formula, space group, system, functional, energy of formation [eV]
CsAuTeSe2, C2/c, "neutral Au-on-Te antisite, 30-atom cell, from the pure elements", r2SCAN, 0.7